First-principles data

Within SCAN+rVV10, the (11-20) rhombohedral LiVSe2 surface [R3m] (6.7 Å film) is found to have an ionization energy of 5.16 eV.

the (100) orthorhombic BeZn4Se3Te2 surface [Imm2] (8.1 Å film) was studied in PBEsol, where its ionization energy equals 5.31 eV.

The (110) surface of Sr2CaBN3 [P4/mmm] (5.2 Å film) was studied in rev-vdW-DF2, where its ionization energy equals 2.98 eV.

A 2D sheet of orthorhombic Pb3CdSSe3 [Imm2] (1 layer) was studied in optB88-vdW (remark: doubtful), where its ionization energy equals 4.74 eV.

Within WC, the (110) cubic RbKNaSb surface [F-43m] (14.4 Å film) is found to have an ionization energy of 2.21 eV.

Within HISS, the (010) monoclinic Mg2CdTe3 surface [Cc] (6.8 Å film) is found to have an ionization energy of 6.40 eV.

A 2D sheet of rhombohedral ordered MoSe1.75S0.25 [R3m] (1 layer) was studied in mBEEF (remark: doubtful), where its ionization energy equals 5.64 eV.

Within HISS, the (010) surface of Ba3SiI2 [Fddd] (6.9 Å film) is found to have an ionization energy of 2.78 eV.

Within r2SCAN, the (001) surface of LaIrO4 [P21/c] (7.4 Å film) is found to have an ionization energy of 4.51 eV.

the (010) monoclinic AgMnO4 surface [P21/c] (4.2 Å film) was studied in HSE06, where its ionization energy equals 7.76 eV.

Within PBEsol+U, the (110) monoclinic Ca2V2O7 surface [C2/m] (11.2 Å film) is found to have an ionization energy of 6.42 eV.

A 2D sheet of rhombohedral Sn2HfSiO6 [R3] (1 layer) was studied in optB88-vdW, where its ionization energy equals 5.56 eV.